DFT results

Compound	Symmetry	Case	Theory	Remark	Result
F7 Sn1 Y1	P2$_1$, no. 4	erbium on the yttrium site, 1 in 4	PET-OMat-S (machine-learned potential)	-	energy of substitution -0.04 eV
Li2MgIn	Fm-3m	-	DFT (r2SCAN)	-	DOS within ~0.4 eV of E$_F$ 0.273 states/eV per atom
Fe1 Pt8	I4/mmm, no. 139	-	MACE-MPA-0 (machine-learned potential)	-	ΔE$_f$ -0.12 eV atom⁻¹
Ni3 Sn2	R-3m, no. 166	(10-11) slab, 13.2 Å film	HISS	doubtful: it includes the strain energy of another functional's geometry	surface energy σ 1.41 J m⁻²
B3 Ru2	P6$_3$/mmc, no. 194	scandium on the ruthenium site, 1 in 16	DFT (PBEsol)	-	DOS within ~0.4 eV of E$_F$ 0.243 states/eV per atom
Bi1 Cu1 O3	-	(001)-oriented film, about 13 Å thick (on the ordered crystal's own axes), with P for the outermost Bi	hybrid DFT (HSE06)	-	electron affinity (EA) 6.50 eV
Ag4 Zr1	Immm, no. 71	(001) slab, 14.5 Å film	DFT (r2SCAN)	-	theoretical energy band gap 0.00 eV
Ge1 S1 Se3 Sn1	P-1, no. 2	tellurium on the selenium site (site 1 of 3), 1 in 12	SevenNet-0+D3(BJ) (machine-learned potential)	-	energy of substitution 0.18 eV